DFT results

| compound | symmetry | case | functional | remark | result |
|---|---|---|---|---|---|
| ZnPbO2 | P4mm | under uniaxial strain of -2% in the [100] direction | rev-vdW-DF2 | - | me* 0.65 mₑ |
| ordered HfSSe0.5Te0.5 | - | sheet | DFT-PBE | doubtful | ionization energy 5.21 eV |
| Ca3FeN3 | P63/m | (0001) biaxial strain, ε = +0.5% | DFT-PBEsol | - | out-of-plane strain normal to (0001) -0.237 % |
| TiMoN2 | P-3m1 | under uniaxial strain of +2% in the [1-100] direction | DFT-PBE | - | average volume per atom 10.0 Å³ per atom |
| ordered Sn0.5Ge0.5S2 | I-4 | - | DFT-PBEsol | - | me* 0.34 mₑ |
| WMoIrAg | Pmm2 | - | SevenNet-0 (machine-learned potential) | doubtful: it relaxed to a cell whose proportions differ from the given one's by over 8% | bulk modulus 287 GPa |
| ordered Sn0.5Ge0.5 | Imm2 | +1% biaxial strain in (001), no Poisson relaxation | PBE+rVV10L | - | density of states within about 0.2 eV of the Fermi energy 0.071 states/eV per atom |
| Rb3Ca2Cl7 | I4/mmm | (110) biaxial strain, ε = +1% | DFT-PBEsol | - | me* 0.43 mₑ |
| Ba2SbI | P4/mmm | - | DFT (LDA) | - | density of states within about 0.2 eV of the Fermi energy 0.185 states/eV per atom; ⟨vF⟩ 2.950 10⁵ m/s |
| Bi2SbTe2S | P-3m1 | - | DFT (LDA) | without LO-TO splitting | highest optical phonon frequency at Γ 177 cm^-1 |
| Ti2MoN3 | P-3m1 | - | PET-MAD-S 1.6 (machine-learned potential) | - | enthalpy of formation -1.41 eV per atom |
| Hf3SiO8 | Immm | Imm2 site ordering | mBJ | - | computed E_gap 4.65 eV |